Calculated properties

Calculations on a (0001) slab of InAu₃Ag₃ [P6₃/m] with the study of adsorption in HSE06 (starting from r2SCAN's structures) yield a HSE06 adsorption energy of H of 0.19 eV, a HSE06 adsorption energy of Cl of -0.56 eV and an E_ads(H) − E_ads(Cl) (HSE06) of 0.75 eV.
Calculations on a (001) slab of V₃Ti [P4/nmm] with the study of adsorption in HSE06 (starting from r2SCAN's structures) yield a HSE06 adsorption energy of H of -0.91 eV.
With the study of adsorption in HSE06 (starting from r2SCAN's structures), we obtain for a (221) slab of Zn₂Ni₅Si [Cmmm] a HSE06 adsorption energy of H of -0.89 eV, a HSE06 adsorption energy of S of -1.894 eV and an E_ads(H) − E_ads(S) (HSE06) of 1.00 eV.
Calculations on a (001) slab of In₂Nb₅ [I4/mmm] with the study of adsorption in HSE06 (starting from r2SCAN's structures) yield a HSE06 adsorption energy of H of -0.79 eV, a HSE06 adsorption energy of N of -2.42 eV and an E_ads(H) − E_ads(N) (HSE06) of 1.63 eV.
Calculations on a (010) slab of BiN₉ [P-1] with the study of adsorption in HSE06 (starting from r2SCAN+rVV10's structures) yield a HSE06 adsorption energy of H of 0.61 eV.
With the study of adsorption in HSE06 (starting from r2SCAN's structures), we obtain for a (103) slab of Ni₂PrSi₂ [I4/mmm] a HSE06 adsorption energy of H of -0.609 eV, an E_ads of CO (HSE06) of -1.34 eV and an atomic hydrogen adsorption energy minus CO adsorption energy with the HSE06 hybrid functional of 0.73 eV.
Calculations on a (120) slab of Sn₂Pd₁₃ [P-1] with the study of adsorption in HSE06 (starting from r2SCAN's structures) yield a HSE06 adsorption energy of H of -0.77 eV, an E_ads of CO (HSE06) of -2.085 eV and an atomic hydrogen adsorption energy minus CO adsorption energy with the HSE06 hybrid functional of 1.31 eV.
With the study of adsorption in HSE06 (starting from r2SCAN's structures), we obtain for the (0001) surface of Bi2Si3O9 [P63/m] a HSE06 adsorption energy of H of 0.55 eV.
Calculations on a (210) slab of ZnBe₂Rh₂ [P4/mbm] with the study of adsorption in HSE06 (starting from r2SCAN's structures) yield a HSE06 adsorption energy of H of -0.78 eV, an E_ads of CO (HSE06) of -2.007 eV and an atomic hydrogen adsorption energy minus CO adsorption energy with the HSE06 hybrid functional of 1.22 eV.
With the study of adsorption in HSE06 (starting from r2SCAN's structures), we obtain for a (100) slab of Zn₄CuRh₃ [I4/mmm] a HSE06 adsorption energy of H of -0.59 eV, an E_ads of CH₃ (HSE06) of 0.97 eV and an atomic hydrogen adsorption energy minus CH₃ adsorption energy with the HSE06 hybrid functional of -1.57 eV.
Calculations on a (110) slab of chalcopyrite GaCuTe₂ [I-42d] with the study of adsorption in HSE06 (starting from r2SCAN's structures) (remark: at this coverage) yield a HSE06 adsorption energy of H of 0.68 eV.
With the study of adsorption in HSE06 (starting from r2SCAN's structures), we obtain for a (101) slab of MoNbC [Fdd2] (remark: on one of two sides that nearly tie) a HSE06 adsorption energy of H of -0.99 eV, a HSE06 adsorption energy of Cl of -2.35 eV and an E_ads(H) − E_ads(Cl) (HSE06) of 1.36 eV.
With the study of adsorption in HSE06 (starting from r2SCAN+rVV10's structures), we obtain for the (010) surface of Al5Sb3Te3 [Pmm2] (slab: large) (remark: at this coverage) a HSE06 adsorption energy of H of -0.53 eV.
Calculations on a (103) slab of Ru₂SiB₂ [I4/mmm] with the study of adsorption in HSE06 (starting from r2SCAN's structures) yield a HSE06 adsorption energy of H of -0.769 eV.
Calculations on a (10-10) slab of Ga₂VTi₃N₂ [P3m1] with the study of adsorption in HSE06 (starting from r2SCAN's structures) (remark: on one of two sides that nearly tie) yield a HSE06 adsorption energy of H of -0.55 eV.
With the study of adsorption in HSE06 (starting from r2SCAN's structures), we obtain for a (110) slab of ordered Hf₀.₅Ti₀.₅Ru [P4/mmm] a HSE06 adsorption energy of H of -1.164 eV.
With the study of adsorption in HSE06 (starting from r2SCAN's structures), we obtain for the (10-17) surface of Ti2Nb2C3 [R-3m] a HSE06 adsorption energy of H of -1.644 eV.
Calculations on the (1110) surface of CdBe4Te5 [I-4m2] with the study of adsorption in HSE06 (starting from r2SCAN+rVV10's structures) (remark: at this coverage) yield a HSE06 adsorption energy of H of 1.35 eV.
With the study of adsorption in HSE06 (starting from r2SCAN's structures), we obtain for the (10-10) surface of CdZn7O8 [P3m1] a HSE06 adsorption energy of H of -0.45 eV.
Calculations on a (110) slab of FeSi₂ [Cmce] with the study of adsorption in HSE06 (starting from r2SCAN's structures) yield a HSE06 adsorption energy of H of -0.77 eV.
Calculations on a (10-14) slab of InScSe₂ [R-3m] (slab: large) with the study of adsorption in HSE06 (starting from r2SCAN+rVV10's structures) yield a HSE06 adsorption energy of H of 1.20 eV.
With the study of adsorption in HSE06 (starting from r2SCAN's structures), we obtain for a (10-11) slab of Al₂DySi₂ [P-3m1] a HSE06 adsorption energy of H of -0.555 eV, an E_ads of CO (HSE06) of -0.64 eV and an atomic hydrogen adsorption energy minus CO adsorption energy with the HSE06 hybrid functional of 0.08 eV.
Calculations on the (11-21) surface of BaCu2Zn3 [P6/mmm] with the study of adsorption in HSE06 (starting from r2SCAN+rVV10's structures) yield a HSE06 adsorption energy of H of -0.256 eV.
Calculations on a (0001) slab of hexagonal TaB₂ with the study of adsorption in HSE06 (starting from r2SCAN's structures) yield a HSE06 adsorption energy of H of -1.118 eV.
With the study of adsorption in HSE06 (starting from r2SCAN's structures), we obtain for a (10-17) slab of Cu₆Pd [R-3m] a HSE06 adsorption energy of H of -0.323 eV, an E_ads of CO (HSE06) of -1.20 eV and an atomic hydrogen adsorption energy minus CO adsorption energy with the HSE06 hybrid functional of 0.87 eV.
With the study of adsorption in HSE06 (starting from r2SCAN's structures), we obtain for a (112) slab of GaNi₄La₂Ge₃ [P-4m2] a HSE06 adsorption energy of H of -0.52 eV, an E_ads of CO (HSE06) of -1.469 eV and an atomic hydrogen adsorption energy minus CO adsorption energy with the HSE06 hybrid functional of 0.95 eV.
Calculations on a (11-21) slab of Ir₃DyB₂ [P6/mmm] with the study of adsorption in HSE06 (starting from r2SCAN's structures) yield a HSE06 adsorption energy of H of -0.94 eV, a HSE06 adsorption energy of S of -2.057 eV and an E_ads(H) − E_ads(S) (HSE06) of 1.11 eV.
With the study of adsorption in HSE06 (starting from r2SCAN's structures), we obtain for a (10-14) slab of Hf₂CN [R-3m] a HSE06 adsorption energy of H of 0.22 eV.
With the study of adsorption in HSE06 (starting from r2SCAN's structures), we obtain for a (10-14) slab of β-MoB₂ a HSE06 adsorption energy of H of -0.992 eV.
Calculations on a (010) slab of wolframite-type MoMnO₄ [P2/c] with the study of adsorption in HSE06 (starting from r2SCAN's structures) yield a HSE06 adsorption energy of H of -0.21 eV.
Calculations on a (11-3) slab of Al₃Pt₂La [C2/m] with the study of adsorption in HSE06 (starting from r2SCAN's structures) yield a HSE06 adsorption energy of H of -0.62 eV, an E_ads of CO (HSE06) of -1.281 eV and an atomic hydrogen adsorption energy minus CO adsorption energy with the HSE06 hybrid functional of 0.66 eV.
With the study of adsorption in HSE06 (starting from r2SCAN's structures), we obtain for a (001) slab of Pd₁₃S₂ [P-1] a HSE06 adsorption energy of H of -0.60 eV, a HSE06 adsorption energy of S of -1.279 eV and an E_ads(H) − E_ads(S) (HSE06) of 0.68 eV.